SrMgPdAg (R3m)
functional: r2SCAN meta-GGA
g(EF): 0.37 per eV per atom

Au2 La5 Pd1 (Pbam, orthorhombic)
functional: r2SCAN meta-GGA
g(EF): 1.07 per eV per atom

Fe2 Ir1 Ni2 (C2/m, monoclinic)
functional: r2SCAN meta-GGA
g(EF): 0.56 per eV per atom

Bi1 La6 Mg23 (Fm-3m, cubic)
functional: r2SCAN meta-GGA
g(EF): 0.61 per eV per atom